{"formula": "Cu₂YErO₄", "sg": "P3̄m1, No. 164", "xc": "r2SCAN shifted to the HSE06 gap", "index of refraction at 589 nm for light polarized perpendicular to the c-axis": 2.20, "refractive index at 589 nm for light polarized along c": 2.01}
{"formula": "Ca₂Cs₃Br₃Cl₄", "sg": "Immm, No. 71", "xc": "r2SCAN+rVV10 shifted to the HSE06 gap", "real part of the refractive index for E ∥ a at 589 nm": 1.68, "refractive index nb at 589 nm": 1.69, "refractive index at 589 nm for light polarized along c": 1.69}